DFT results

| Compound | Space group | System | Theory | Remark | Result |
|---|---|---|---|---|---|
| Cu<sub>3</sub>AsSe<sub>4</sub> | Pmn2<sub>1</sub> | neutral copper-on-arsenic antisite defect (CuAs), 32-atom supercell | HSE06 | - | electronic DOS in a window of about ±0.4 eV centered on the Fermi energy 0.305 states/eV per atom |
| silver antimonide AgSb<sub>3</sub> | R-3m | (10-10) facet, 12.1 Å thin film | PBEsol | - | surface energy γ 0.54 J/m² |
| rubidium thallium iodide RbTlI<sub>2</sub> | R3m | mercury dopant on a thallium site (HgTl), 1 of 7 replaced | HSE06 | - | cell length a 5.026 Å; lattice constant c 26.18 Å; ⟨d<sub>NN</sub>⟩ (dopant site, 6-fold coordination) 3.444 Å; change in average atomic volume -1.262 % |
| Nb2CoSi2 | C2/m | (010) surface, 5.5 Å film | r²SCAN | - | surface energy γ 2.88 J/m² |
| hafnium tungsten titanium carbide Hf<sub>2</sub>WTiC<sub>4</sub> | R3m | (11-20) facet, 6.3 Å thin film | r²SCAN | - | WF 3.52 eV |
| AgCN4H4 | P-1 | Hg substituting for Ag, 1 in 4 | PBEsol | doubtful: it includes the strain energy of another functional's geometry | substitution energy 0.71 eV |
| zirconium iridium phosphide Zr<sub>2</sub>IrP | P2<sub>1</sub>/m | (010) facet, 5.7 Å thin film | r²SCAN | - | average nearest-neighbor distance ⟨d<sub>NN</sub>⟩ 2.550 Å; geometric slab thickness excluding atomic radii 3.857 Å; smallest interatomic separation 2.471 Å |
| ZrSn<sub>3</sub>S<sub>6</sub>Te<sub>2</sub> | Cm | bromine dopant on a sulfur site (BrS) (site 2 of 4), 1 of 12 replaced | r²SCAN | - | cell length a 13.25 Å; cell length b 8.006 Å; lattice constant c 7.363 Å; ⟨d<sub>NN</sub>⟩ (dopant site, 3-fold coordination) 2.953 Å; change in average atomic volume 2.186 % |
| Pb₂SnSTeSe | Cm, monoclinic | - | r²SCAN | doubtful: it includes the strain energy of another functional's geometry | enthalpy of mixing ΔH<sub>mix</sub> from the P3m1 end members Pb<sub>2</sub>SnSTe<sub>2</sub> and Pb<sub>2</sub>SnSSe<sub>2</sub> 12.00 meV per atom |
| Ba2CaAu | R3m | Rb substituting for Ba (12-fold site), 25% Rb | r²SCAN | - | cell length a 4.560 Å; lattice constant c 33.38 Å; ⟨d<sub>NN</sub>⟩ (dopant site, 12-fold coordination) 4.716 Å; change in average atomic volume 4.581 % |
| ordered Mg<sub>0.5</sub>Cd<sub>0.5</sub>S | Pna2<sub>1</sub> | - | PET-OMat-S (machine-learned potential) | - | average volume per atom 24.6 Å3/atom |
| BaCa2Mg | P4/mmm | (110) surface, 5.5 Å film | WC | doubtful | WF 2.56 eV |
| yttrium oxide Y<sub>2</sub>O<sub>3</sub> | - | thin film exposing the (001) face, with a thickness of about 13 Å | r²SCAN | - | ionisation energy 4.18 eV |
| intermetallic Fe<sub>3</sub>Ni | R-3m | (0001) facet, 5.7 Å thin film | HISS | doubtful: it includes the strain energy of another functional's geometry | surface energy γ 1.86 J/m² |
| tin antimonide SnSb<sub>3</sub> | Pmm2 | bismuth dopant on an antimony site (BiSb) (next to 2 Sb and 4 Sn), 1 of 24 replaced | HSE06 | doubtful: it includes the strain energy of another functional's geometry | substitution energy -0.02 eV |
| NaZr<sub>2</sub>AsTe<sub>2</sub> | R-3m | (11-20) facet, 5.9 Å thin film | PBEsol | - | surface energy γ 0.90 J/m² |
| intermetallic YTi<sub>2</sub>Al<sub>4</sub> | I4/mmm | neutral titanium vacancy defect (VTi), supercell size: 28 atoms, reference: pure elements | PET-OMAD-S (machine-learned potential) | - | energy of formation 2.15 eV |
| ordered Hf<sub>0.5</sub>Zr<sub>2.5</sub>C<sub>2</sub> | C2/m | (100) facet, 20.8 Å thin film | r²SCAN | - | surface energy γ 1.47 J/m² |
| TiVO4 | P21/m | (010) surface, 5.5 Å film | PBEsol | - | max. atomic spin moment m<sub>s</sub> 0.769 μ_B |
| ordered In<sub>0.75</sub>Ga<sub>0.25</sub>Se<sub>0.75</sub>S<sub>0.25</sub> | - | neutral sulfur-on-indium antisite defect (SIn) (next to 1 Ga and 3 Se) in a sheet, 32-atom supercell | HISS | doubtful | electron affinity 5.10 eV |
| intermetallic TaNiGa | F-43m | neutral gallium vacancy defect (VGa), 24-atom supercell | BEEF-vdW | - | net spin magnetic moment per cell 1.031 μ_B; max. atomic spin moment m<sub>s</sub> 0.129 μ_B |
| Cd₃SSeTe | Cc, no. 9 | (010) face, film thickness 11.3 Å | r²SCAN | - | surface energy γ 0.31 J/m² |
| Hf<sub>5</sub>Zr<sub>2</sub>C<sub>3</sub>N<sub>4</sub> | Cm | titanium dopant on a zirconium site (TiZr) (next to 3 C and 3 N), 1 of 6 replaced | r²SCAN | - | electronic DOS in a window of about ±0.4 eV centered on the Fermi energy 0.239 states/eV per atom |
| BiSb<sub>2</sub>Te<sub>3</sub> | P-3m1 | selenium dopant on a tellurium site (SeTe) (next to 3 Sb), 1 of 24 replaced | r²SCAN+rVV10 | - | computed ε(lowest unoccupied) − ε(highest occupied) 0.056 eV |